According to HSE06 on r2SCAN geometries, an O atom (bonded to 2 In and 1 Ga; 3.13 Å from the defect) at an O vacancy holding one H (charge +1; as H on metal; the missing O was bonded to 2 In and 1 Ga; nearest metals In at 1.9 Å, In at 2.1 Å, Ga at 2.7 Å, Ga at 3.1 Å and Ga at 3.4 Å) in amorphous In-Ga-Zn oxide (In:Ga:Zn = 3:2:1) (remark: such values missed their lab check; a learned potential made the glass) has a C_Q(¹⁷O) of 3.89 MHz.

At the DD-PBE0 on HSE06 geometries level, La on Zr's site next to Y on Hf's site in HfZrO4 (Pc) (polar orthorhombic phase, Hf and Zr in alternate (001) planes, charge -1, spin 1/2, about C1 symmetry, nucleus: La with 8 O at 2.27 to 2.84 Å, part of the defect, 2.33 Å from the atom with the most spin) (remark: this charge is never the stable one) shows a Voronoi spin population of the atom of 0.031 electrons.